DFT results

Formula  System  Method  Remark  Ionic polarization P_ion (nominal charges) [μC cm⁻²]
perovskite polymorph of KNbO3  (111) film at 0% biaxial strain, space group Cm, pseudocubic axes a ≤ b ≤ c  PBEsol  not checked against measurements; functionals give different space groups; the cell is polar, so this may be a frozen ferroelectric's response  24.9
perovskite BaTiO3 with 1 Bi and 1 Na both substituting for Ba per 8 formula units  lowest arrangement found, stress-free, space group Cm, pseudocubic axes a ≤ b ≤ c  r2SCAN+rVV10  not checked against measurements; functionals give different space groups; the cell is polar, so this may be a frozen ferroelectric's response; includes local shifts around the defects  36.0